{"formula": "ditantalum silicide (Ta₂Si)", "sg": "I4/mcm", "case": "free-standing 1.17 nm thick (101) film, 18-atomic-layer slab, Ta-terminated on both sides, unrelaxed spacing of 0.34 Å to the subsurface Si layer", "xc": "RPBE on rescaled r²SCAN geometries", "N(E_F) [states/(eV atom)]": 0.813}
{"formula": "Al3Sc", "sg": "Pm-3m", "case": "randomly placed Zn atoms on Al sites, 12.0 per 100 lattice sites, or 16% of the Al sites", "xc": "LDA on PBEsol geometries", "N(E_F) [states/(eV atom)]": 0.34}
{"formula": "copper (Cu)", "sg": "Fm3̄m", "case": "randomly placed S atoms on Cu sites, defect-to-lattice-site ratio 5.8:100", "xc": "DFT (PBEsol)", "N(E_F) [states/(eV atom)]": 0.29}